Within r2SCAN + Boltzmann transport with a constant mean free path, LuNiSn in Pnma (r2SCAN structure, axes b < a < c) (remark: this method missed its lab check) is found to have an ordinary weak-field Hall coefficient at 295 K (negative if electron-like) (field along a) of 4.81 ×10⁻¹⁰ m³/C, an ordinary weak-field Hall coefficient at 295 K (negative if electron-like) (field along b) of -0.077 ×10⁻¹⁰ m³/C, an ordinary weak-field Hall coefficient at 295 K (negative if electron-like) (field along c) of 2.17 ×10⁻¹⁰ m³/C and an ordinary weak-field Hall coefficient at 295 K (negative if electron-like) (averaged over directions) of 2.30 ×10⁻¹⁰ m³/C. Mg2Ir5BeB2 in P4/mbm (r2SCAN structure) was studied in r2SCAN + Boltzmann transport with a constant mean free path (remark: this method missed its lab check; may not be converged; so anisotropic that a polycrystal's value can lie far from the mean), where its ordinary weak-field Hall coefficient at 295 K (negative if electron-like) (field along a) equals 2.67 ×10⁻¹⁰ m³/C, its ordinary weak-field Hall coefficient at 295 K (negative if electron-like) (field along c) equals 1.48 ×10⁻¹⁰ m³/C and its ordinary weak-field Hall coefficient at 295 K (negative if electron-like) (averaged over directions) equals 2.27 ×10⁻¹⁰ m³/C. orthorhombic SrCdGe (strontium cadmium germanide) in Pnma (relaxed using the r2SCAN functional, b the shortest axis and c the longest) was studied in HSE06 + Boltzmann transport with a constant mean free path (remark: the same calculation in r2SCAN missed its lab check; its Fermi surface is small, so slight doping could change this greatly; the mean Hall coefficient's sign depends on the scattering that is assumed), where its ordinary weak-field Hall coefficient at 295 K (negative if electron-like) (field along a) equals -115 ×10⁻¹⁰ m³/C, its ordinary weak-field Hall coefficient at 295 K (negative if electron-like) (field along b) equals -47.4 ×10⁻¹⁰ m³/C, its ordinary weak-field Hall coefficient at 295 K (negative if electron-like) (field along c) equals -6.38 ×10⁻¹⁰ m³/C and its ordinary weak-field Hall coefficient at 295 K (negative if electron-like) (averaged over directions) equals -56.4 ×10⁻¹⁰ m³/C. D019 MgCd3 in P63/mmc (r2SCAN structure) was studied in PBEsol + Boltzmann transport with a constant mean free path (remark: the same calculation in r2SCAN missed its lab check), where its ordinary weak-field Hall coefficient at 295 K (negative if electron-like) (field along a) equals 0.750 ×10⁻¹⁰ m³/C, its ordinary weak-field Hall coefficient at 295 K (negative if electron-like) (field along c) equals 1.20 ×10⁻¹⁰ m³/C and its ordinary weak-field Hall coefficient at 295 K (negative if electron-like) (averaged over directions) equals 0.901 ×10⁻¹⁰ m³/C. orthorhombic Y3Ge5 (yttrium germanide) in Fdd2 (geometry optimized at the r²SCAN level, axis convention a < c < b) was studied in LAK + Boltzmann transport with a constant relaxation time (remark: the same calculation in r2SCAN missed its lab check on Hall coefficients for a constant mean free path; a component's sign depends on the scattering that is assumed; so anisotropic that a polycrystal's value can lie far from the mean), where its ordinary weak-field Hall coefficient at 295 K (negative if electron-like) (field along a) equals 3.68 ×10⁻¹⁰ m³/C, its ordinary weak-field Hall coefficient at 295 K (negative if electron-like) (field along b) equals 2.58 ×10⁻¹⁰ m³/C, its ordinary weak-field Hall coefficient at 295 K (negative if electron-like) (field along c) equals 8.74 ×10⁻¹⁰ m³/C and its ordinary weak-field Hall coefficient at 295 K (negative if electron-like) (averaged over directions) equals 5.00 ×10⁻¹⁰ m³/C. LiMgPdSb in F-43m (r2SCAN structure) was studied in HSE06 + Boltzmann transport with a constant relaxation time (remark: the same calculation in r2SCAN missed its lab check on Hall coefficients for a constant mean free path; the lattice has imaginary phonons at 295 K in one or more functionals), where its ordinary weak-field Hall coefficient at 295 K (negative if electron-like) equals 36.3 ×10⁻¹⁰ m³/C. hexagonal CaZnSi (calcium zinc silicide) in P63/mmc (r2SCAN-relaxed structure) was studied in r2SCAN + Boltzmann transport with a constant relaxation time (remark: this method missed its lab check on Hall coefficients for a constant mean free path; the mean Hall coefficient's sign depends on the scattering that is assumed), where its ordinary weak-field Hall coefficient at 295 K (negative if electron-like) (field along a) equals 25.7 ×10⁻¹⁰ m³/C, its ordinary weak-field Hall coefficient at 295 K (negative if electron-like) (field along c) equals 177 ×10⁻¹⁰ m³/C and its ordinary weak-field Hall coefficient at 295 K (negative if electron-like) (averaged over directions) equals 76.0 ×10⁻¹⁰ m³/C. Within r2SCAN + Boltzmann transport with a constant relaxation time, orthorhombic K3Au5In intermetallic in Imma (geometry optimized at the r²SCAN level, axis convention a < c < b) (remark: this method missed its lab check on Hall coefficients for a constant mean free path) is found to have an ordinary weak-field Hall coefficient at 295 K (negative if electron-like) (field along a) of -17.6 ×10⁻¹⁰ m³/C, an ordinary weak-field Hall coefficient at 295 K (negative if electron-like) (field along b) of -8.25 ×10⁻¹⁰ m³/C, an ordinary weak-field Hall coefficient at 295 K (negative if electron-like) (field along c) of -0.319 ×10⁻¹⁰ m³/C and an ordinary weak-field Hall coefficient at 295 K (negative if electron-like) (averaged over directions) of -8.72 ×10⁻¹⁰ m³/C.